First-principles data

When a neutral vacancy on the bismuth sublattice (site 3 of 4) in Bi4Ga4CdS [Cm, no. 8] (30-atom cell) is calculated with DFT-LDA, the calculated energy separation between the highest filled and lowest empty states is 0.000 eV.
When substitutional arsenic on the cadmium site in stannite CdCu2SiTe4 (1 in 4) is calculated with HSE, the calculated energy separation between the highest filled and lowest empty states is 0.000 eV.
When substitutional silver on the tungsten site in AlWO4 [C2/m, no. 12] (1 in 8) is calculated with TPSS, the calculated energy separation between the highest filled and lowest empty states is 0.436 eV.
When a neutral vacancy on the indium sublattice (site 2 of 2) in Ga3In4Sb7 [I-4m2, no. 119] (28-atom cell) is calculated with HSE, the calculated energy separation between the highest filled and lowest empty states is 0.000 eV.
When As substituting for Te (site 6 of 7) in W4STe7 [Pm] (1 in 14) is calculated with HSE, the calculated energy separation between the highest filled and lowest empty states is 0.000 eV.
When a neutral vacancy on the gold sublattice in Bi2Au3KRb2 [R-3m, no. 166] (32-atom cell) is calculated with HSE, the calculated energy separation between the highest filled and lowest empty states is 0.000 eV.
We ran HISS on the neutral silicon self-interstitial in Sn2GeSi5 [P3m1, no. 156] (64-atom cell) and found that its calculated energy separation between the highest filled and lowest empty states is 0.018 eV.
When Sn5Ge2Si5 [P1] is calculated with DFT-LDA, the calculated energy separation between the highest filled and lowest empty states is 0.000 eV.